Calculated properties

According to r²SCAN+rVV10, an epitaxial Nb film lattice-matched in plane to the bare TiN(100) substrate (1 ML) has a work function of 4.52 eV, a shortest distance from the first layer to substrate N of 2.08 Å, a Bader charge per atom of the first layer of 0.20 e, a magnitude of the top layer's Hirshfeld spin moment per atom of 0.00 μB and a top layer's d-band centre relative to the Fermi level of 0.66 eV.
At the PBEsol on HSE06 geometries level, the complex formed by the N vacancy and a Si-on-N antisite in β-Si3N4 (P63/m) (charge +1, spin 1/2, on the N site with 3 Si at a mean 1.73 Å and the N site with 3 Si at a mean 1.74 Å, about C1 symmetry, nucleus: Si with 4 N at 1.72 to 1.73 Å, 2.9 Å from the atom with the most spin) shows a net spin on the atom (in its Voronoi cell) of 0.011 electrons.